Simulation summary

CH3NH/Mo(111); rev-vdW-DF2; minimum adsorbate–surface N–Mo distance 2.17 angstrom; r(C–H) within the adsorbate 1.10 angstrom; r(C–N) within the adsorbate 1.47 angstrom; r(N–H) within the adsorbate 1.03 angstrom